Simulation summary

Q: What does LAK give for Ga3Al2P4As (space group R3m) (on the lattice of In3Al2P4As)?
A: The conduction-band effective mass is 0.11 m₀.

Q: What does LDA give for LiAc2OsSe6 (space group Fm-3m)?
A: The enthalpy of formation is -1.03 eV/atom.

Task: estimate the BEEF-vdW result for Ni5CuAl4 (space group P4/mmm).
Answer: polycrystalline shear modulus in the Voigt-Reuss-Hill approximation 54.48 GPa, E_VRH 146.3 GPa, c11 173.9 GPa, c12 150.9 GPa, c13 139.7 GPa and c33 186.4 GPa

Task: estimate the r2SCAN+rVV10+SOC result for C2HBr5 (space group Pnma) (at 1.5 GPa).
Answer: calculated direct gap Eg,dir 2.983 eV

Q: What does LDA give for CuHg2ScSe4 (space group Cm) (remark: doubtful: the gap is so narrow that the bands may be crossed or inverted)?
A: The calculated direct gap Eg,dir is 0.194 eV.

Task: estimate the PBEsol result for CeIrAl4Ge2 (space group P4/mmm) (remark: doubtful: the average over energy may be far from the value at the Fermi level itself, and can even change the other way).
Answer: density of states within about 0.2 eV of the Fermi energy 1.136 states/eV per atom

Task: estimate the r2SCAN+D3(BJ) result for bismuthinite (bismuth sulfide) (ε_biax = +3% in the (100) plane, all other strains zero).
Answer: calculated direct gap Eg,dir 1.724 eV
In the lab, Bi2S3 (Pnma) shows a smallest direct gap of 1.7 eV (electrodeposited film).

Task: estimate the HSE06 result for Al2B2P3N (space group P3m1) (remark: doubtful: it includes the strain energy of another functional's geometry).
Answer: enthalpy of formation -0.53 eV/atom

Q: What does r²SCAN give for Ti3Cu4 (space group I4/mmm) (-2.4% uniaxial strain along [001])?
A: The lattice parameter a is 3.141 Å, the c is 19.36 Å, the ρ is 6.917 g/cm³, the average nearest-neighbor distance is 2.578 Å, the minimum distance from Cu to its nearest neighbors is 2.547 Å and the largest Cu–ligand distance in the first coordination shell is 3.141 Å.
As measured, unstrained Ti3Cu4 (tetragonal, I4/mmm) has a = 3.13, c = 19.94 Å.

Task: estimate the HSE06 result for Cu2HgSnS2Se2 (space group C2).
Answer: calculated energy band gap 0.54 eV

Q: What does SevenNet-0 (machine-learned potential) give for Y2TaCo2 (space group Immm)?
A: The lowest zone-centre optic mode frequency (negative when imaginary) is 90.22 cm^-1.

Q: What does PBEsol give for alpha-Ta2C (space group P-3m1) (+3.38% shear strain between [1-100] and [0001]) (remark: doubtful: two programs disagree under PBEsol)?
A: The reflectance (589 nm) is 47.36 %, the extinction coefficient at 589 nm is 2.549 and the extinction coefficient at 193 nm is 2.065.